{"formula": "substrate-free HfO2 film 8 cation layers thick, cut parallel to the (110) plane of the monoclinic P21/c crystal", "case": "with 1 × (O replaced by 2 Cl) on each face per 38 Å² cell", "xc": "PBEsol on r²SCAN+rVV10 geometries", "remark": "not checked against measurements", "surface energy (mean of both faces, relative to the crystal and free HCl and H2O at 0 K) [J/m2]": 0.66, "E_form referenced to monoclinic P21/c bulk and free molecular HCl and H2O at 0 K [meV per cation]": 194.0, "reaction energy relative to the bare film per O replaced by 2 Cl, consuming HCl and releasing H2O (negative if favorable) [eV]": -2.064, "magnitude of the vacuum potential step across the slab [eV]": 0.00}
{"formula": "a free-standing (112) film of 8 cation layers cut from tetragonal (P42/nmc) Hf0.5Zr0.5O2", "case": "indexed on a 3.6 × 3.6 × 5.2 Å cell, Hf and Zr in alternate planes, with 1 HF taken up on each face per 37 Å² cell", "xc": "LDA on r²SCAN+rVV10 geometries", "remark": "not checked against measurements; it may have no barrier to the lower form; only metastable", "surface energy (mean of both faces, relative to the crystal and free HF at 0 K) [J/m2]": 0.57, "relative energy (references: bulk monoclinic P21/c and free HF, 0 K) [meV per cation]": 246.6}
{"formula": "unsupported 8-cation-layer slab model of the (110) surface of cubic fluorite CeO2 (Fm-3m)", "case": "in-plane lattice relaxed, with areas as cut, bare", "xc": "one-shot HSE06 on r²SCAN+rVV10 orbitals and geometries", "remark": "not checked against measurements", "surface energy (mean of both faces) [J/m2]": 1.09, "energy relative to the bulk cubic (fluorite, Fm-3m) phase [meV per cation]": 353.3}
{"formula": "vacuum-separated ZrO2 (110) slab containing 5 cation planes and constructed from the tetragonal structure (space group P42/nmc)", "case": "indexed on a 3.6 × 3.6 × 5.2 Å cell, bare, held to its symmetry", "xc": "HSE06 on r²SCAN+rVV10 geometries", "remark": "not checked against measurements; keeps its phase only while its symmetry is held", "surface energy (mean of both faces) [J/m2]": 1.87, "energy above the bulk monoclinic (P21/c) polymorph [meV per cation]": 712.9, "magnitude of the vacuum potential step across the slab [eV]": 0.00}
{"formula": "Ru (4-1-30)", "sg": "#194", "case": "unreconstructed, terrace ending in a close pair of planes, vicinal to (10-10), lowest-energy edge termination in PBEsol, whose least coordinated atom is Ru with 7 neighbours", "xc": "RPBE on rescaled PBEsol geometries", "remark": "not checked against measurements", "surface energy [J/m2]": 2.98}
{"formula": "freestanding (100) film of orthorhombic TiO2 (brookite, space group Pbca) with a thickness of 6 cation layers", "case": "indexed on a 9.2 × 5.4 × 5.1 Å cell, with 1 × (3 O replaced by 2 N) on each face per 28 Å² cell", "xc": "r²SCAN on r²SCAN+rVV10 geometries", "remark": "not checked against measurements", "surface energy (mean of both faces, relative to the crystal and free NH3 and H2O at 0 K) [J/m2]": 3.82, "substitution energy relative to the bare film per 3 O replaced with 2 N, with NH3 as reactant and H2O as product (negative if favourable) [eV]": 4.633, "magnitude of the vacuum potential step across the slab [eV]": 0.00}